Simulation summary

## orthorhombic yttrium iridium oxide Y3IrO7 (space group Cmcm)
DFT-HSE06 results
theoretical band gap: 1.67 eV

## tetragonal intermetallic ZrPd6Cu (space group P4/mmm), (101) facet
DFT-r2SCAN results
surface energy σ: 1.81 J m⁻²

## triclinic copper arsenate (space group P-1)
r²SCAN+U with independent particles and r²SCAN+U's gap, at 589 nm results
optical birefringence at λ = 589 nm (provided ħω is below the direct bandgap): 0.333
real part of the refractive index at 589 nm (provided the direct gap exceeds the photon energy): 2.21

## gallium arsenide
Boltzmann equation in the hybrid HSE06 results
off-diagonal share of the lattice thermal conductivity at 300 K in an HSE06 BTE calculation: 0.28 %
anisotropy factor κ_lat(max)/κ_lat(min) at T = 300 K from the BTE with the HSE06 hybrid functional: 1.00
HSE06-BTE phonon thermal conductivity at 300 K, minimised over all directions: 45.05 W/(m K)
average fractional linewidth Γ/ω at T = 300 K from the HSE06 phonon BTE: 0.48 %
average lattice thermal conductivity at 300 K (HSE06): 45.05 W/(m K)
lab value: thermal conductivity = 46 W/(m K) (typical value)

## orthorhombic vanadium gallium nitride V3GaN (space group Cmcm)
DFT-r2SCAN results
bulk modulus: 155 GPa

## triclinic sodium tungsten oxide Na4WO5 (space group P-1)
r²SCAN+rVV10 results
magnetic moment: 0.00 Bohr magnetons per atom

## orthorhombic intermetallic SrAgIn4 (space group Cmcm)
r²SCAN with the coupling to phonons results
r2SCAN Sommerfeld coefficient: 6.81 mJ/(mol K²)

## cubic magnesium copper silicide MgCu2Si (space group Fm-3m)
DFT-r2SCAN results
average volume per atom: 13.2 A^3/atom